Computed values

PBEsol ΔSCF on r²SCAN+rVV10 geometries predicts that a Cl atom (in ClHf; bonded to Hf) of the adsorbed product of the step O-H* + (O)2HfCl2* → (O)3HfCl* + HCl (earlier: HfCl4 binds at O-H and loses Cl as HCl, then the grafted group loses Cl as HCl to another O-H) on hydroxyl-covered (0001) face of alpha-Al<sub>2</sub>O<sub>3</sub> bearing 15.3 bridged OH groups per square nanometre (surface concentration Γ = 0.73 nm⁻²) (remark: its lab check passed, but had no case like this; the product may have lower forms) has a core-level Cl 2p3/2 binding energy (from the vacuum level of the adsorbate-free surface, calibrated to one measured line) of 203.00 eV.

harmonic transition-state theory on r²SCAN+rVV10//rev-vdW-DF2 predicts that the reaction CH3NCH2* → CH3NCH* + H* on Ir(111) (remark: the same calculation in rev-vdW-DF2 missed its lab check on barriers) has a log10 of the forward rate constant in s⁻¹ (200 °C) of 7.0, a log10 of the forward rate constant in s⁻¹ (300 °C) of 8.2, a log10 of the forward rate constant in s⁻¹ (400 °C) of 9.1, a log10 of the backward rate constant in s⁻¹ (300 °C, per site at unit coverages) of 3.6 and a log10 of the reaction probability per collision from the gas (300 °C) of 0.0.